Computed values

According to PBEsol, orthorhombic InGa2P3 [Cmc2_1, #36] (remark: doubtful) has a static k value of 12.9.

According to r2SCAN, rhombohedral MgZn4SeTe4 [R3m, #160] (remark: doubtful) has a static k value of 10.0.

At the PBEsol level, rhombohedral MgZn4S5 [R3m, #160] shows a static k value of 8.6.

According to PBEsol, monoclinic SrTiO3 (STO) [P2_1/m, #11] (under uniaxial strain of -3% in the [001] direction) has a static k value of 10.7. In experiments on unstrained SrTiO3 (Pm-3m), the static permittivity is 310 (293 K).

At the r²SCAN+D4 level, GaAl3Sb4 [Pmm2] shows a static k value of 12.4.

At the PBEsol level, hexagonal CsRbLu2O4 [P-6m2, #187] shows a static k value of 16.6.

According to r2SCAN, rhombohedral ZnAl2SiO6 [R3, #146] has a static k value of 11.7.

According to r2SCAN, tetragonal CsK2SbO4 [I-42m, #121] (at p = 5 GPa) has a static k value of 7.3.

At the PBEsol level, tetragonal BeCdSi2P4 [I-4, #82] shows a static k value of 12.4.

According to PBEsol, monoclinic MgGeP2O8 [C2/m, #12] (uniaxial strain ∥ [001]: +2%, transverse dimensions constant) has a static k value of 9.9.

According to PBEsol, tetragonal K2Mg2SbP [P4mm, #99] ((1+1) SL) (remark: doubtful) has a static k value of 12.5.

According to r2SCAN, trigonal SrCa2O3 [P-3m1, #164] has a static k value of 15.3.

According to r2SCAN, monoclinic Mg2SiTe3Se [Cm, #8] has a static k value of 7.8.

At the SOGGA11 level, tetragonal B2NP [I-42d, #122] shows a static k value of 9.3.

According to r²SCAN+D4, triclinic Mg2Si2P2SbAs [P1, #1] (remark: doubtful) has a static k value of 11.2.

According to r2SCAN, monoclinic Al4GeO8 [C2/m, #12] has a static k value of 8.3.

At the r²SCAN+D3(BJ)-ATM level, orthorhombic CsRbAu2O4 [Amm2, #38] shows a static k value of 6.1.

At the r2SCAN level, tetragonal KBaSF [P4/nmm, #129] shows a static k value of 13.6.

At the PBEsol level, GaAsS4 [I-4] (at 3 GPa) shows a static k value of 11.9.

According to r2SCAN, Na2PtS2 [Cmc21] has a static k value of 10.5.

At the PBEsol level, orthorhombic MgGeAsP [I2_12_12_1, #24] (remark: doubtful) shows a static k value of 13.2.

According to PBEsol, triclinic ZnGa2STe2Se [P1, #1] (biaxial ε_∥ = -1.6%, (100) plane) (remark: doubtful) has a static k value of 12.3.

At the PBEsol level, monoclinic Mg3Zn3S2Te3Se [Cm, #8] (under uniaxial strain of -1% in the [010] direction) shows a static k value of 9.4.

According to PBEsol, trigonal ScSnIO6 [P312, #149] (biaxial ε_∥ = +1.2%, (0001) plane) (remark: doubtful) has a static k value of 36.9.